Calculated properties

compound, space group, case, functional, remark, result
GeSn (Sn fraction 0.633), No. 227, disordered solid solution, DFT-r2SCAN, -, mean separation between nearest-neighbor germanium atoms 2.53 Å; mean Ge–Sn NN distance 2.67 Å; mean separation between nearest-neighbor tin atoms 2.81 Å
GdV0.5Al0.5O3, Pnma, random alloy, r2SCAN+U, -, mean V–O NN distance 2.00 Å; mean Al–O NN distance 1.93 Å
Gd1.167Y1.833GaO6, No. 36, disordered solid solution, DFT-r2SCAN, -, mean Gd–O NN distance 2.38 Å; mean Y–O NN distance 2.36 Å
Mo0.943W0.057Se2, No. 160, disordered solid solution, r2SCAN+rVV10, -, mean Mo–Se NN distance 2.53 Å; mean W–Se NN distance 2.53 Å
Ru0.75Ni0.25Si, No. 198, disordered solid solution, DFT-r2SCAN, "Its Ni was calculated without spin, though such an ion may have a moment. In our three tests the state with spin was the lower, so these values may be a wrong state's", mean separation between nearest-neighbor ruthenium atoms 2.87 Å; mean Ru–Ni NN distance 2.83 Å; mean Ru–Si NN distance 2.50 Å; mean separation between nearest-neighbor nickel atoms 2.78 Å; mean Ni–Si NN distance 2.47 Å
Fe0.25Al0.75BO3, R-3c, random alloy, r2SCAN+U, -, mean Fe–O NN distance 2.02 Å; mean Al–O NN distance 1.93 Å
Al0.367Ga0.633N, P63mc, random alloy, DFT-r2SCAN, -, mean Al–N NN distance 1.90 Å; mean Ga–N NN distance 1.95 Å
CaSn0.5Rh0.5O3, Pnma, random alloy, DFT-r2SCAN, -, mean Sn–O NN distance 2.05 Å; mean Rh–O NN distance 2.01 Å
YMg0.5Au0.5, No. 221, disordered solid solution, DFT-r2SCAN, -, mean Y–Mg NN distance 3.25 Å; mean Y–Au NN distance 3.15 Å
Zn0.633Cr0.367Te, No. 216, disordered solid solution, r2SCAN+rVV10, -, mean Zn–Te NN distance 2.64 Å; mean Cr–Te NN distance 2.69 Å
Pb0.933Cd0.067S, No. 225, disordered solid solution, r2SCAN+rVV10, -, mean Pb–S NN distance 2.97 Å; mean Cd–S NN distance 2.80 Å
W0.5Mo0.5, Im-3m, random alloy, DFT-r2SCAN, -, mean separation between nearest-neighbor tungsten atoms 2.74 Å; mean W–Mo NN distance 2.74 Å; mean separation between nearest-neighbor molybdenum atoms 2.73 Å
Sc0.25In0.75NbO4, No. 13, disordered solid solution, DFT-r2SCAN, -, mean Sc–O NN distance 2.13 Å; mean In–O NN distance 2.17 Å
(Y0.25Sc0.75)2O3, No. 206, disordered solid solution, DFT-r2SCAN, -, mean Y–O NN distance 2.24 Å; mean Sc–O NN distance 2.14 Å
Ge0.938Mg0.062Se, No. 62, disordered solid solution, r2SCAN+rVV10, -, mean Ge–Se NN distance 2.56 Å; mean Mg–Se NN distance 2.60 Å
Cd0.636Mg0.364Se, P63mc, random alloy, r2SCAN+rVV10, -, mean Cd–Se NN distance 2.64 Å; mean Mg–Se NN distance 2.57 Å
CaSrO (Ca fraction 0.631), No. 225, disordered solid solution, DFT-r2SCAN, -, mean Ca–O NN distance 2.44 Å; mean Sr–O NN distance 2.52 Å
Sr0.75Ca0.25WO4, I41/a, random alloy, DFT-r2SCAN, -, mean Sr–O NN distance 2.58 Å; mean Ca–O NN distance 2.50 Å
Zr6Fe0.25Pt0.75Sb2, No. 189, disordered solid solution, DFT-r2SCAN, -, mean Zr–Fe NN distance 2.57 Å; mean Zr–Pt NN distance 2.71 Å
V0.5Ge0.5O2, No. 136, disordered solid solution, r2SCAN+U, -, mean V–O NN distance 1.92 Å; mean Ge–O NN distance 1.89 Å
Mg0.5Mn0.5V2O4, No. 88, disordered solid solution, r2SCAN+U, -, mean Mg–O NN distance 1.98 Å; mean Mn–O NN distance 2.03 Å
Nb5Se3Sb, I4/m, random alloy, DFT-r2SCAN, -, mean Nb–Se NN distance 2.70 Å; mean Nb–Sb NN distance 2.83 Å
V1.5Cr1.5S4, No. 12, disordered solid solution, DFT-r2SCAN, -, mean V–S NN distance 2.46 Å; mean Cr–S NN distance 2.43 Å
Ag0.25Cu0.75InSe2, No. 122, disordered solid solution, r2SCAN+rVV10, -, mean Ag–Se NN distance 2.61 Å; mean Cu–Se NN distance 2.41 Å